| compound | symmetry | method | computed least direct gap [eV] |
|---|---|---|---|
| CeGdH2Cl4 | P-6m2 | HSE06 hybrid DFT | 4.21 |